When FeLu₂O₆Zn (R3̄, rhombohedral) is calculated with MACE-MPA-0 (machine-learned potential), the elastic modulus C44 is 33.44 GPa, the Voigt-Reuss-Hill Poisson ratio ν_VRH is 0.333, the speed of sound (longitudinal, polycrystalline) is 4.598 km/s, the transverse wave speed cT in a polycrystalline solid is 2.301 km/s and the elastic-constant Debye temperature TD is 337.8 K.

We ran LDA on As₂In₄PSb (P4̄2m, tetragonal) and found that its elastic modulus C44 is 35.16 GPa, its Voigt-Reuss-Hill Poisson ratio ν_VRH is 0.303, its empirically predicted hardness HV is 4.035 GPa, its speed of sound (longitudinal, polycrystalline) is 4.092 km/s, its transverse wave speed cT in a polycrystalline solid is 2.175 km/s and its elastic-constant Debye temperature TD is 238.3 K.

When AgCuIn2Se4 (I-42m) is calculated with PBEsol, the elastic modulus C44 is 25.76 GPa, the Voigt-Reuss-Hill Poisson ratio ν_VRH is 0.360, the speed of sound (longitudinal, polycrystalline) is 3.783 km/s, the transverse wave speed cT in a polycrystalline solid is 1.769 km/s and the elastic-constant Debye temperature TD is 201.2 K.

When Al₄ScW₂ (I4/mmm, tetragonal) is calculated with SevenNet-0 (machine-learned potential), the elastic modulus C44 is 29.13 GPa, the Voigt-Reuss-Hill Poisson ratio ν_VRH is 0.384, the speed of sound (longitudinal, polycrystalline) is 5.167 km/s, the transverse wave speed cT in a polycrystalline solid is 2.239 km/s and the elastic-constant Debye temperature TD is 292.9 K.

We ran SevenNet-0 (machine-learned potential) on Ba3GeSn2O9 (P-3m1) and found that its elastic modulus C44 is 80.76 GPa, its Voigt-Reuss-Hill Poisson ratio ν_VRH is 0.237, its speed of sound (longitudinal, polycrystalline) is 6.021 km/s, its transverse wave speed cT in a polycrystalline solid is 3.535 km/s and its elastic-constant Debye temperature TD is 485.3 K.

We ran PET-OMAD-S (machine-learned potential) on Cd₃MgSTe₃ (R3m, rhombohedral) and found that its elastic modulus C44 is 10.76 GPa, its Voigt-Reuss-Hill Poisson ratio ν_VRH is 0.358, its speed of sound (longitudinal, polycrystalline) is 3.390 km/s, its transverse wave speed cT in a polycrystalline solid is 1.595 km/s and its elastic-constant Debye temperature TD is 169.3 K.

When OSeZr (P4/nmm, tetragonal) is calculated with PET-OMAD-S (machine-learned potential), the elastic modulus C44 is 90.01 GPa, the Voigt-Reuss-Hill Poisson ratio ν_VRH is 0.289, the speed of sound (longitudinal, polycrystalline) is 6.024 km/s, the transverse wave speed cT in a polycrystalline solid is 3.283 km/s and the elastic-constant Debye temperature TD is 445.9 K.

When B₂Hf₂W (P4/mbm, tetragonal) is calculated with PET-MAD-S 1.6 (machine-learned potential), the elastic modulus C44 is 170.1 GPa, the Voigt-Reuss-Hill Poisson ratio ν_VRH is 0.194, the speed of sound (longitudinal, polycrystalline) is 5.319 km/s, the transverse wave speed cT in a polycrystalline solid is 3.277 km/s and the elastic-constant Debye temperature TD is 453.5 K.

When B2Al4P3As3 (P3m1) is calculated with PET-OMAD-S (machine-learned potential), the elastic modulus C44 is 38.17 GPa, the Voigt-Reuss-Hill Poisson ratio ν_VRH is 0.285, the empirically predicted hardness HV is 6.464 GPa, the speed of sound (longitudinal, polycrystalline) is 6.522 km/s, the transverse wave speed cT in a polycrystalline solid is 3.575 km/s and the elastic-constant Debye temperature TD is 448.9 K.

When ordered HgS₀.₇₅Te₀.₂₅ (R3m, rhombohedral) is calculated with vdW-DF2, the elastic modulus C44 is 7.76 GPa, the Voigt-Reuss-Hill Poisson ratio ν_VRH is 0.377, the speed of sound (longitudinal, polycrystalline) is 2.683 km/s, the transverse wave speed cT in a polycrystalline solid is 1.192 km/s and the elastic-constant Debye temperature TD is 125.6 K.

When GaRu₂SiY (I4mm, tetragonal) is calculated with MACE-MPA-0 (machine-learned potential), the elastic modulus C44 is 41.93 GPa, the Voigt-Reuss-Hill Poisson ratio ν_VRH is 0.296, the speed of sound (longitudinal, polycrystalline) is 4.950 km/s, the transverse wave speed cT in a polycrystalline solid is 2.662 km/s and the elastic-constant Debye temperature TD is 339.5 K.

We ran PET-OMAD-S (machine-learned potential) on LiMgRbTe₂ (I4̄m2, tetragonal) and found that its elastic modulus C44 is 7.03 GPa, its Voigt-Reuss-Hill Poisson ratio ν_VRH is 0.271, its speed of sound (longitudinal, polycrystalline) is 2.877 km/s, its transverse wave speed cT in a polycrystalline solid is 1.613 km/s and its elastic-constant Debye temperature TD is 170.2 K.

We ran PET-OMat-S (machine-learned potential) on Br₆CdLi₂Pb (R3, rhombohedral) and found that its elastic modulus C44 is 7.88 GPa, its Voigt-Reuss-Hill Poisson ratio ν_VRH is 0.338, its speed of sound (longitudinal, polycrystalline) is 2.625 km/s, its transverse wave speed cT in a polycrystalline solid is 1.298 km/s and its elastic-constant Debye temperature TD is 141.4 K.

When PbPt₂Sc (Fm3̄m, cubic) is calculated with HSE06, the elastic modulus C44 is 44.11 GPa and the Voigt-Reuss-Hill Poisson ratio ν_VRH is 0.448.

When HgSeTe₄Zn₄ (R3m, rhombohedral) is calculated with Stillinger-Weber (force field), the elastic modulus C44 is 20.18 GPa, the Voigt-Reuss-Hill Poisson ratio ν_VRH is 0.333, the speed of sound (longitudinal, polycrystalline) is 3.598 km/s, the transverse wave speed cT in a polycrystalline solid is 1.801 km/s and the elastic-constant Debye temperature TD is 197.8 K.

When GaNiTi (I4mm, tetragonal) is calculated with MACE-MPA-0 (machine-learned potential), the elastic modulus C44 is 86.57 GPa, the Voigt-Reuss-Hill Poisson ratio ν_VRH is 0.334, the speed of sound (longitudinal, polycrystalline) is 5.459 km/s, the transverse wave speed cT in a polycrystalline solid is 2.727 km/s and the elastic-constant Debye temperature TD is 378.2 K.